Relaxed structures from a DFT study of Zn at the coincidence interface of Mo(110) with β-Si3N4(0001)

They can include metastable forms and reference structures, such as a clean host or a free molecule. Learned potentials proposed many of the starting structures, and made any amorphous part.

A periodic cell (Mo89N64Si48Zn), relaxed in r2SCAN with the first 43 atoms held:
202
Lattice="0 7.7175 0 -13.6428 0 0 -1.589 -1.1952 25.0863" pbc="T T T"
Mo -8.42 0.877 0.298
Mo -11.044 1.123 0.42
Mo -5.679 1.087 0.377
Mo -12.134 3.573 0.398
Mo -6.43 3.648 0.365
Mo -1.152 3.65 0.389
Mo -9.145 3.692 0.401
Mo -12.894 6.326 0.419
Mo -1.97 6.362 0.403
Mo -0.095 1.065 0.539
Mo -3.803 3.901 0.468
Mo -4.747 6.328 0.488
Mo -2.956 1.171 0.599
Mo -10.226 6.048 0.669
Mo -7.429 6.262 0.733
N -11.529 1.501 22.033
N -2.222 1.028 22.066
N -6.637 1.457 22.091
Si -14.833 2.458 22.116
N -9.056 4.964 22.099
N -4.761 5.199 22.065
N -13.46 5.405 22.12
Si -10.848 -0.092 22.189
Si -8.401 1.648 22.213
Si -4.013 3.615 22.18
N -2.261 3.849 22.215
Si -1.586 5.47 22.223
Si -7.99 6.339 22.232
N -9.079 0.025 22.329
N -4.514 -0.034 23.431
Si -12.052 2.371 23.426
N -13.751 2.521 23.428
Si -2.784 0.249 23.51
Si -5.623 1.343 23.496
Si -12.49 5.491 23.542
Si -5.175 6.053 23.508
N -11.491 -0.788 23.635
N -8.998 2.539 23.582
N -4.45 2.666 23.573
N -11.335 4.028 23.596
Si -9.538 4.213 23.588
N -6.906 6.341 23.62
N -2.11 6.243 23.74
Mo -10.153 2.353 2.579
Mo -7.411 2.399 2.607
Mo -0.169 4.974 2.601
Mo -11.981 7.512 2.647
Mo -6.5 -0.107 2.722
Mo -12.901 2.389 2.703
Mo -4.701 2.436 2.672
Mo -1.972 2.443 2.658
Mo -11.078 4.907 2.687
Mo -8.313 4.924 2.746
Mo -5.596 4.966 2.727
Mo -2.882 5.009 2.678
Mo -9.249 7.545 2.687
Mo -1.068 7.535 2.675
Mo -3.81 7.553 2.685
Mo -13.802 1.11 4.892
Mo -11.067 1.097 4.903
Mo -8.353 1.106 4.892
Mo -5.608 1.119 4.897
Mo -2.877 1.117 4.909
Mo -11.991 3.66 4.892
Mo -9.25 3.663 4.9
Mo -6.511 3.676 4.907
Mo -3.779 3.691 4.909
Mo -1.062 3.694 4.909
Mo -12.885 6.246 4.896
Mo -10.168 6.247 4.909
Mo -7.432 6.256 4.923
Mo -4.703 6.255 4.915
Mo -1.968 6.258 4.91
Mo -11.985 -0.177 7.128
Mo -9.243 -0.176 7.124
Mo -6.516 -0.179 7.146
Mo -3.778 -0.171 7.14
Mo -1.063 -0.171 7.135
Mo -12.876 2.393 7.146
Mo -10.162 2.391 7.116
Mo -7.422 2.401 7.121
Mo -4.689 2.405 7.123
Mo -1.973 2.409 7.136
Mo -11.075 4.958 7.128
Mo -8.343 4.962 7.123
Mo -5.604 4.978 7.149
Mo -13.796 4.967 7.153
Mo -2.874 4.985 7.153
Mo -8.322 1.134 9.328
Mo -5.624 1.058 9.315
Mo -9.245 3.68 9.334
Mo -6.521 3.697 9.294
Mo -12.878 6.251 9.337
Mo -11.04 1.098 9.384
Mo -2.891 1.088 9.367
Mo -13.828 1.164 9.365
Mo -11.958 3.649 9.382
Mo -3.783 3.706 9.379
Mo -1.074 3.698 9.392
Mo -10.177 6.199 9.352
Mo -4.713 6.236 9.418
Mo -7.432 6.254 9.405
Mo -1.989 6.272 9.421
Zn -9.236 -0.201 11.391
Mo -4.749 2.435 11.357
Mo -12.085 -0.102 11.511
Mo -7.408 2.417 11.501
Mo -13.593 4.97 11.499
Mo -1.032 -0.163 11.564
Mo -6.423 -0.104 11.623
Mo -12.892 2.382 11.587
Mo -10.202 2.407 11.613
Mo -8.271 4.805 11.553
Mo -10.964 4.994 11.617
Mo -3.823 -0.051 11.728
Mo -2.075 2.289 11.71
Mo -5.655 5.019 11.659
Mo -2.862 5.006 11.656
N -2.37 0.679 13.123
N -11.551 1.386 13.3
N -6.817 1.331 13.439
N -2.371 3.649 13.357
Si -4.115 3.512 13.499
N -9.163 5.014 13.495
N -4.675 5.18 13.506
Si -1.355 6.1 13.467
Si -10.872 -0.368 13.566
Si -8.557 1.602 13.585
Si -14.316 3.352 13.59
Si -8.006 6.352 13.563
N -9.166 -0.036 13.663
N -13.673 4.999 13.789
N -4.611 0.013 14.717
Si -2.852 0.255 14.795
Si -5.719 1.395 14.824
Si -12.043 2.206 14.824
N -11.37 3.841 14.82
Si -9.62 4.087 14.887
Si -5.257 6.094 14.866
N -13.786 2.452 14.965
N -8.921 2.491 15.018
N -4.627 2.763 14.97
Si -12.448 5.204 15.012
N -7.015 6.257 14.988
N -2.046 6.437 14.995
N -11.452 6.64 15.03
N -2.333 1.082 16.276
N -11.594 1.395 16.32
N -6.637 1.426 16.341
Si -1.23 2.45 16.323
N -2.279 3.874 16.275
N -4.775 5.274 16.343
Si -10.86 -0.201 16.422
N -9.103 -0.006 16.404
Si -8.392 1.612 16.417
Si -4.05 3.663 16.351
N -9.126 4.905 16.368
N -13.44 5.292 16.444
Si -1.56 5.485 16.374
Si -8.044 6.295 16.407
N -4.571 0.012 17.735
Si -2.813 0.211 17.74
Si -12.115 2.266 17.75
Si -5.62 1.431 17.767
N -13.887 2.404 17.772
N -8.868 2.476 17.849
N -4.554 2.839 17.802
N -11.395 3.878 17.787
Si -9.629 4.067 17.812
Si -5.285 6.116 17.784
N -7.051 6.279 17.841
N -2.054 6.333 17.816
Si -12.439 5.298 17.858
N -11.374 6.705 17.87
N -2.29 1.03 19.198
N -11.606 1.441 19.204
N -6.601 1.463 19.226
Si -1.23 2.443 19.215
Si -4.035 3.669 19.25
N -2.274 3.865 19.235
N -4.797 5.261 19.224
Si -10.844 -0.151 19.291
N -9.085 0.025 19.32
Si -8.365 1.635 19.291
N -9.106 4.911 19.251
N -13.436 5.344 19.286
Si -1.567 5.48 19.275
Si -8.04 6.318 19.294
Si -2.801 0.191 20.647
Si -12.103 2.32 20.621
N -13.869 2.447 20.639
N -11.361 -0.962 20.746
N -4.563 0.003 20.675
Si -5.608 1.427 20.662
N -8.863 2.484 20.729
N -4.522 2.812 20.69
N -11.384 3.932 20.712
Si -9.606 4.088 20.703
Si -12.43 5.352 20.708
Si -5.28 6.104 20.669
N -7.039 6.31 20.73
N -2.075 6.305 20.73

A periodic cell (Mo89N64Si48Zn), relaxed in r2SCAN with the first 43 atoms held:
202
Lattice="0 7.7175 0 -13.6428 0 0 -1.589 -1.1952 25.0863" pbc="T T T"
Mo -8.42 0.877 0.298
Mo -11.044 1.123 0.42
Mo -5.679 1.087 0.377
Mo -12.134 3.573 0.398
Mo -6.43 3.648 0.365
Mo -1.152 3.65 0.389
Mo -9.145 3.692 0.401
Mo -12.894 6.326 0.419
Mo -1.97 6.362 0.403
Mo -0.095 1.065 0.539
Mo -3.803 3.901 0.468
Mo -4.747 6.328 0.488
Mo -2.956 1.171 0.599
Mo -10.226 6.048 0.669
Mo -7.429 6.262 0.733
N -11.529 1.501 22.033
N -2.222 1.028 22.066
N -6.637 1.457 22.091
Si -14.833 2.458 22.116
N -9.056 4.964 22.099
N -4.761 5.199 22.065
N -13.46 5.405 22.12
Si -10.848 -0.092 22.189
Si -8.401 1.648 22.213
Si -4.013 3.615 22.18
N -2.261 3.849 22.215
Si -1.586 5.47 22.223
Si -7.99 6.339 22.232
N -9.079 0.025 22.329
N -4.514 -0.034 23.431
Si -12.052 2.371 23.426
N -13.751 2.521 23.428
Si -2.784 0.249 23.51
Si -5.623 1.343 23.496
Si -12.49 5.491 23.542
Si -5.175 6.053 23.508
N -11.491 -0.788 23.635
N -8.998 2.539 23.582
N -4.45 2.666 23.573
N -11.335 4.028 23.596
Si -9.538 4.213 23.588
N -6.906 6.341 23.62
N -2.11 6.243 23.74
Mo -10.161 2.356 2.579
Mo -7.417 2.399 2.604
Mo -0.176 4.975 2.602
Mo -11.99 7.515 2.643
Mo -6.508 -0.108 2.721
Mo -12.91 2.392 2.698
Mo -4.71 2.439 2.679
Mo -1.98 2.446 2.659
Mo -11.087 4.911 2.684
Mo -8.318 4.923 2.744
Mo -5.602 4.967 2.725
Mo -2.889 5.012 2.679
Mo -9.257 7.545 2.686
Mo -1.077 7.537 2.672
Mo -3.819 7.556 2.678
Mo -13.817 1.117 4.892
Mo -11.083 1.103 4.896
Mo -8.363 1.111 4.886
Mo -5.618 1.121 4.892
Mo -2.893 1.118 4.912
Mo -12.005 3.666 4.894
Mo -9.266 3.665 4.893
Mo -6.527 3.677 4.913
Mo -3.795 3.693 4.908
Mo -1.082 3.699 4.903
Mo -12.904 6.252 4.895
Mo -10.18 6.255 4.894
Mo -7.445 6.259 4.92
Mo -4.718 6.255 4.917
Mo -1.99 6.264 4.902
Mo -12 -0.176 7.117
Mo -9.279 -0.17 7.122
Mo -6.534 -0.174 7.144
Mo -3.796 -0.167 7.146
Mo -1.087 -0.159 7.135
Mo -12.918 2.403 7.115
Mo -10.18 2.387 7.108
Mo -7.44 2.405 7.119
Mo -4.711 2.411 7.126
Mo -2.006 2.418 7.128
Mo -13.829 4.984 7.141
Mo -11.096 4.96 7.121
Mo -8.37 4.969 7.118
Mo -5.611 4.979 7.144
Mo -2.889 4.991 7.164
Mo -13.87 1.141 9.323
Mo -8.355 1.119 9.326
Mo -5.643 1.058 9.32
Mo -11.982 3.698 9.336
Mo -9.274 3.668 9.326
Mo -6.562 3.703 9.302
Mo -10.183 6.232 9.345
Mo -7.453 6.239 9.343
Mo -12.905 6.275 9.324
Mo -2.922 1.092 9.361
Mo -11.129 1.151 9.359
Mo -3.812 3.7 9.393
Mo -1.079 3.699 9.406
Mo -4.744 6.241 9.439
Mo -2.017 6.274 9.437
Mo -9.215 -0.171 11.413
Mo -4.782 2.44 11.375
Mo -11.999 -0.133 11.514
Mo -1.022 -0.141 11.548
Zn -13.049 2.394 11.516
Mo -7.454 2.412 11.488
Mo -13.609 5.021 11.481
Mo -11.034 4.987 11.524
Mo -6.502 -0.082 11.613
Mo -10.221 2.269 11.639
Mo -8.373 4.828 11.564
Mo -5.698 5.058 11.646
Mo -2.158 2.303 11.719
Mo -2.879 5.031 11.673
Mo -3.787 -0.061 11.777
N -2.333 0.692 13.137
N -11.425 1.323 13.44
N -6.775 1.33 13.444
N -2.384 3.675 13.367
Si -4.126 3.531 13.496
N -9.051 4.936 13.544
N -4.66 5.203 13.491
Si -1.289 6.142 13.464
Si -10.846 -0.338 13.612
Si -8.516 1.556 13.592
Si -14.342 3.374 13.573
Si -7.945 6.292 13.577
N -9.109 -0.1 13.655
N -13.637 4.986 13.774
N -4.573 0.022 14.708
Si -2.814 0.257 14.8
Si -5.689 1.399 14.831
Si -12.011 2.184 14.845
N -11.337 3.817 14.828
N -13.767 2.45 14.92
Si -9.584 4.045 14.908
Si -5.219 6.102 14.868
N -8.899 2.443 15.021
N -4.617 2.779 14.973
Si -12.414 5.176 15.014
N -6.969 6.257 15.007
N -2 6.443 14.993
N -11.411 6.6 15.043
N -2.308 1.086 16.277
N -11.591 1.372 16.345
N -6.613 1.414 16.345
Si -1.202 2.451 16.305
N -2.254 3.874 16.27
N -4.737 5.282 16.345
Si -10.844 -0.221 16.433
N -9.084 -0.03 16.405
Si -8.369 1.585 16.424
Si -4.025 3.667 16.353
N -9.09 4.876 16.379
N -13.415 5.273 16.441
Si -1.532 5.483 16.371
Si -8.019 6.275 16.412
N -4.55 0.013 17.735
Si -2.792 0.211 17.739
Si -5.601 1.429 17.771
Si -12.101 2.253 17.761
N -13.871 2.405 17.764
N -4.538 2.841 17.801
N -11.376 3.864 17.793
Si -9.609 4.05 17.819
Si -5.263 6.116 17.786
N -7.031 6.271 17.848
N -2.03 6.333 17.811
N -8.855 2.456 17.851
Si -12.421 5.283 17.862
N -11.357 6.689 17.881
N -2.277 1.03 19.198
N -11.599 1.431 19.214
N -6.589 1.459 19.226
Si -1.22 2.444 19.209
N -2.264 3.866 19.232
N -4.782 5.263 19.228
Si -10.834 -0.159 19.297
N -9.074 0.015 19.324
Si -8.354 1.624 19.295
Si -4.023 3.669 19.251
N -9.091 4.9 19.254
N -13.426 5.336 19.285
Si -1.555 5.479 19.273
Si -8.027 6.309 19.296
Si -2.794 0.191 20.645
Si -12.1 2.318 20.623
N -13.865 2.448 20.638
N -4.556 0.003 20.676
Si -5.602 1.426 20.665
N -8.859 2.479 20.728
N -4.517 2.812 20.69
N -11.379 3.928 20.713
Si -9.601 4.084 20.705
Si -12.425 5.348 20.71
Si -5.274 6.104 20.67
N -7.032 6.308 20.733
N -2.068 6.305 20.727
N -11.356 -0.968 20.751

A periodic cell (Mo89N64Si48Zn), relaxed in r2SCAN with the first 43 atoms held:
202
Lattice="0 7.7175 0 -13.6428 0 0 -1.589 -1.1952 25.0863" pbc="T T T"
Mo -8.42 0.877 0.298
Mo -11.044 1.123 0.42
Mo -5.679 1.087 0.377
Mo -12.134 3.573 0.398
Mo -6.43 3.648 0.365
Mo -1.152 3.65 0.389
Mo -9.145 3.692 0.401
Mo -12.894 6.326 0.419
Mo -1.97 6.362 0.403
Mo -0.095 1.065 0.539
Mo -3.803 3.901 0.468
Mo -4.747 6.328 0.488
Mo -2.956 1.171 0.599
Mo -10.226 6.048 0.669
Mo -7.429 6.262 0.733
N -11.529 1.501 22.033
N -2.222 1.028 22.066
N -6.637 1.457 22.091
Si -14.833 2.458 22.116
N -9.056 4.964 22.099
N -4.761 5.199 22.065
N -13.46 5.405 22.12
Si -10.848 -0.092 22.189
Si -8.401 1.648 22.213
Si -4.013 3.615 22.18
N -2.261 3.849 22.215
Si -1.586 5.47 22.223
Si -7.99 6.339 22.232
N -9.079 0.025 22.329
N -4.514 -0.034 23.431
Si -12.052 2.371 23.426
N -13.751 2.521 23.428
Si -2.784 0.249 23.51
Si -5.623 1.343 23.496
Si -12.49 5.491 23.542
Si -5.175 6.053 23.508
N -11.491 -0.788 23.635
N -8.998 2.539 23.582
N -4.45 2.666 23.573
N -11.335 4.028 23.596
Si -9.538 4.213 23.588
N -6.906 6.341 23.62
N -2.11 6.243 23.74
Mo -10.147 2.367 2.576
Mo -7.402 2.414 2.602
Mo -13.803 4.987 2.601
Mo -11.974 7.526 2.642
Mo -6.494 -0.093 2.714
Mo -12.894 2.403 2.693
Mo -4.695 2.451 2.673
Mo -1.964 2.457 2.653
Mo -11.07 4.919 2.684
Mo -8.305 4.936 2.746
Mo -5.586 4.98 2.723
Mo -2.875 5.023 2.671
Mo -1.063 7.549 2.669
Mo -9.24 7.56 2.677
Mo -3.802 7.566 2.679
Mo -13.785 1.139 4.882
Mo -11.051 1.127 4.892
Mo -8.339 1.132 4.882
Mo -5.593 1.141 4.886
Mo -2.865 1.143 4.903
Mo -11.973 3.691 4.89
Mo -9.234 3.686 4.889
Mo -6.499 3.697 4.911
Mo -3.762 3.715 4.902
Mo -1.05 3.724 4.895
Mo -12.872 6.276 4.881
Mo -10.154 6.275 4.9
Mo -7.417 6.279 4.917
Mo -4.693 6.278 4.905
Mo -1.957 6.287 4.9
Mo -11.969 -0.136 7.119
Mo -9.223 -0.14 7.112
Mo -6.495 -0.14 7.137
Mo -3.755 -0.137 7.126
Mo -1.042 -0.127 7.119
Mo -12.868 2.446 7.112
Mo -10.136 2.43 7.106
Mo -7.395 2.441 7.118
Mo -4.667 2.443 7.116
Mo -1.945 2.45 7.12
Mo -13.775 5.016 7.132
Mo -11.047 4.999 7.116
Mo -8.324 5.005 7.119
Mo -5.564 5.01 7.139
Mo -2.859 5.027 7.139
Mo -5.594 1.086 9.316
Mo -2.887 1.127 9.333
Mo -11.044 1.178 9.313
Mo -8.297 1.165 9.323
Mo -9.22 3.714 9.341
Mo -6.497 3.738 9.3
Mo -1.01 3.797 9.344
Mo -12.839 6.311 9.316
Mo -13.793 1.217 9.358
Mo -11.931 3.738 9.384
Mo -3.743 3.738 9.375
Mo -10.133 6.278 9.354
Mo -7.394 6.269 9.351
Mo -4.698 6.29 9.409
Mo -1.949 6.329 9.4
Mo -4.727 2.407 11.332
Mo -9.16 -0.1 11.398
Zn -1.935 2.439 11.44
Mo -0.98 -0.109 11.49
Mo -11.998 -0.039 11.466
Mo -7.358 2.438 11.505
Mo -12.812 2.474 11.549
Mo -8.286 4.863 11.536
Mo -6.458 -0.087 11.631
Mo -10.139 2.404 11.585
Mo -2.905 5.049 11.636
Mo -13.622 5.113 11.552
Mo -10.937 5.121 11.624
Mo -5.62 5.082 11.649
Mo -3.684 -0.04 11.715
N -2.399 3.538 13.21
N -2.251 0.194 13.256
N -11.566 1.416 13.328
N -6.797 1.314 13.461
Si -14.338 3.363 13.503
Si -4.126 3.457 13.503
N -9.216 5.002 13.494
N -4.681 5.12 13.532
Si -1.582 6.133 13.504
Si -10.907 -0.3 13.575
Si -8.528 1.606 13.584
Si -8.05 6.328 13.568
N -9.18 -0.028 13.658
N -13.774 5.087 13.789
N -4.64 -0.035 14.754
Si -5.718 1.36 14.849
Si -12.092 2.231 14.824
N -11.423 3.865 14.823
Si -2.887 0.121 14.892
N -13.837 2.468 14.92
Si -9.667 4.082 14.89
Si -5.286 6.043 14.87
N -8.937 2.491 15.011
N -4.621 2.716 14.986
Si -12.515 5.232 14.996
N -7.048 6.231 14.981
N -11.497 6.664 15.015
N -2.17 6.283 15.109
N -2.327 1.012 16.298
N -11.624 1.405 16.314
Si -1.25 2.402 16.306
N -2.309 3.802 16.307
Si -10.894 -0.195 16.414
N -9.131 -0.01 16.393
N -6.654 1.405 16.354
Si -8.41 1.607 16.415
Si -4.075 3.624 16.365
N -9.159 4.9 16.369
N -4.822 5.225 16.354
Si -1.59 5.399 16.439
Si -8.074 6.286 16.406
N -13.466 5.276 16.46
N -4.584 -0.02 17.746
Si -2.822 0.166 17.768
Si -5.634 1.401 17.779
Si -12.133 2.262 17.751
N -13.902 2.382 17.761
N -8.88 2.47 17.85
N -4.569 2.806 17.819
N -11.409 3.871 17.798
Si -9.647 4.06 17.816
Si -5.309 6.086 17.786
N -7.074 6.269 17.837
Si -12.453 5.29 17.861
N -2.079 6.286 17.86
N -11.396 6.705 17.865
N -2.294 1.008 19.207
N -11.614 1.437 19.203
N -6.613 1.445 19.235
Si -1.237 2.424 19.212
N -4.816 5.239 19.229
Si -10.857 -0.155 19.286
N -9.097 0.019 19.317
Si -8.375 1.628 19.291
Si -4.045 3.65 19.256
N -2.283 3.844 19.253
N -9.118 4.906 19.252
N -13.443 5.332 19.297
Si -1.573 5.456 19.305
Si -8.053 6.313 19.294
Si -12.106 2.317 20.62
N -13.872 2.439 20.636
N -11.365 -0.965 20.747
N -4.567 -0.007 20.679
Si -2.806 0.183 20.656
Si -5.613 1.418 20.665
N -8.866 2.481 20.73
N -4.528 2.802 20.7
N -11.386 3.927 20.718
Si -9.61 4.085 20.706
Si -12.429 5.348 20.71
Si -5.288 6.095 20.668
N -7.046 6.307 20.728
N -2.083 6.297 20.746

A slab (Mo90N64Si48Zn), relaxed in r2SCAN with the first 43 atoms held:
203
Lattice="0 7.7175 0 -13.6428 0 0 0 0 36.51" pbc="T T F"
N -2.222 1.028 15.489
N -11.529 1.501 15.456
N -6.637 1.457 15.515
Si -1.19 2.458 15.539
N -9.056 4.964 15.523
N -4.761 5.199 15.489
N -13.46 5.405 15.544
Si -8.401 1.648 15.637
Si -4.013 3.615 15.604
N -2.261 3.849 15.639
Si -1.586 5.47 15.646
Si -10.848 7.625 15.613
Si -7.99 6.339 15.655
N -9.079 0.025 15.752
Si -12.052 2.371 16.849
Si -2.784 0.249 16.934
Si -5.623 1.343 16.92
N -0.108 2.521 16.851
Si -5.175 6.053 16.932
N -4.514 7.683 16.855
N -8.998 2.539 17.006
N -4.45 2.666 16.996
N -11.335 4.028 17.02
Si -9.538 4.213 17.011
Si -12.49 5.491 16.966
N -6.906 6.341 17.044
N -11.491 6.929 17.059
N -2.11 6.243 17.164
Mo -10.009 7.399 18.808
Mo -0.08 2.378 18.908
Mo -10.734 2.497 18.911
Mo -8.019 2.453 18.875
Mo -2.741 2.455 18.899
Mo -0.84 5.131 18.929
Mo -3.559 5.167 18.913
Mo -12.633 7.645 18.93
Mo -7.268 7.608 18.887
Mo -5.392 2.706 18.978
Mo -6.336 5.132 18.998
Mo -1.684 7.586 19.049
Mo -4.545 7.692 19.109
Mo -11.815 4.852 19.179
Mo -9.018 5.067 19.243
Zn -0.87 1.338 6.094
N -2.331 4.318 6.648
N -9.126 0.05 6.721
N -1.91 7.62 6.723
Si -0.757 3.522 6.848
N -11.695 1.377 6.894
N -6.636 1.466 6.893
N -9.154 4.953 6.914
N -4.957 5.318 6.864
Si -8.214 1.489 7.149
Si -3.95 4.092 7.117
N -0.023 5.155 7.057
Si -1.603 5.942 7.087
Si -10.82 0.053 7.168
Si -8.294 6.282 7.165
N -4.57 0.061 8.231
Si -5.583 1.494 8.213
Si -5.337 6.165 8.244
Si -2.81 0.059 8.285
Si -12.133 2.269 8.274
N -0.232 2.631 8.342
N -4.41 2.863 8.264
N -11.404 3.875 8.255
Si -9.648 4.084 8.268
Si -12.475 5.254 8.34
N -8.944 2.445 8.358
N -7.109 6.404 8.382
N -11.378 6.674 8.362
N -2.266 6.193 8.642
N -2.254 1.002 9.693
N -6.581 1.527 9.747
Si -1.245 2.437 9.742
N -9.125 0.029 9.77
N -11.67 1.417 9.764
Si -8.35 1.646 9.825
Si -4.049 3.7 9.79
N -2.288 3.828 9.823
N -9.121 4.884 9.787
N -13.423 5.345 9.837
N -4.881 5.267 9.754
Si -8.082 6.307 9.847
Si -10.897 7.559 9.84
Si -1.56 5.411 9.931
N -4.563 0.01 11.184
Si -2.796 0.188 11.177
Si -5.604 1.437 11.191
Si -12.136 2.281 11.197
N -0.252 2.419 11.202
N -4.543 2.839 11.22
N -11.396 3.883 11.228
Si -9.636 4.07 11.234
Si -5.299 6.122 11.2
N -8.868 2.478 11.254
Si -12.435 5.304 11.262
N -7.072 6.316 11.26
N -2.049 6.313 11.327
N -11.369 6.714 11.275
N -2.288 1.032 12.629
N -11.609 1.445 12.636
N -6.6 1.464 12.645
Si -1.235 2.446 12.644
N -4.816 5.256 12.644
N -9.091 0.031 12.727
Si -8.361 1.638 12.705
Si -4.034 3.672 12.676
N -2.274 3.866 12.705
N -9.105 4.911 12.674
N -13.425 5.342 12.707
Si -8.048 6.324 12.72
Si -10.849 7.575 12.71
Si -1.558 5.472 12.752
N -4.565 0.001 14.105
Si -2.805 0.195 14.074
Si -5.61 1.426 14.084
Si -12.104 2.323 14.051
N -0.223 2.449 14.066
N -8.861 2.483 14.146
N -4.527 2.812 14.114
N -11.379 3.93 14.144
Si -9.605 4.088 14.127
Si -12.423 5.35 14.13
Si -5.283 6.103 14.091
N -7.043 6.315 14.152
N -2.076 6.311 14.181
N -11.357 6.755 14.165
Mo -11.739 1.161 21.086
Mo -9.002 1.205 21.11
Mo -1.756 3.779 21.105
Mo -13.566 6.321 21.148
Mo -6.291 1.244 21.184
Mo -3.56 1.248 21.162
Mo -0.845 1.196 21.208
Mo -12.666 3.713 21.194
Mo -7.187 3.774 21.232
Mo -4.472 3.817 21.184
Mo -2.659 6.342 21.179
Mo -10.838 6.35 21.19
Mo -8.091 6.417 21.231
Mo -5.401 6.364 21.187
Mo -9.9 3.729 21.253
Mo -13.568 2.471 23.394
Mo -10.835 2.475 23.405
Mo -8.101 2.486 23.422
Mo -5.368 2.499 23.407
Mo -2.651 2.504 23.402
Mo -11.754 5.061 23.41
Mo -9.024 5.07 23.431
Mo -6.294 5.065 23.419
Mo -3.56 5.073 23.401
Mo -0.831 5.057 23.394
Mo -12.65 7.625 23.406
Mo -9.938 7.643 23.399
Mo -7.2 7.649 23.4
Mo -4.468 7.646 23.413
Mo -1.743 7.638 23.392
Mo -11.747 1.205 25.629
Mo -9.016 1.209 25.642
Mo -6.286 1.215 25.641
Mo -3.554 1.213 25.629
Mo -0.829 1.21 25.624
Mo -12.654 3.779 25.632
Mo -9.927 3.779 25.634
Mo -7.195 3.784 25.643
Mo -4.466 3.787 25.641
Mo -1.737 3.781 25.627
Mo -13.566 6.353 25.63
Mo -10.836 6.355 25.643
Mo -8.108 6.359 25.645
Mo -5.375 6.363 25.639
Mo -2.646 6.355 25.633
Mo -13.563 2.496 27.871
Mo -10.836 2.5 27.879
Mo -8.108 2.498 27.879
Mo -5.373 2.497 27.878
Mo -2.645 2.496 27.873
Mo -11.746 5.069 27.874
Mo -9.015 5.073 27.883
Mo -6.285 5.07 27.88
Mo -3.556 5.069 27.875
Mo -0.828 5.069 27.875
Mo -12.655 7.643 27.875
Mo -9.929 7.643 27.878
Mo -7.196 7.645 27.881
Mo -4.467 7.641 27.877
Mo -1.74 7.642 27.874
Mo -11.748 1.213 30.004
Mo -9.017 1.215 30.006
Mo -6.285 1.211 30.003
Mo -3.553 1.214 30.005
Mo -0.828 1.214 30.004
Mo -12.652 3.786 30.005
Mo -9.928 3.784 30.005
Mo -7.193 3.786 30.004
Mo -4.461 3.786 30.003
Mo -1.734 3.786 30
Mo -13.564 6.357 30.002
Mo -10.835 6.36 30.007
Mo -8.108 6.356 30.005
Mo -5.375 6.358 30.004
Mo -2.646 6.36 30.001
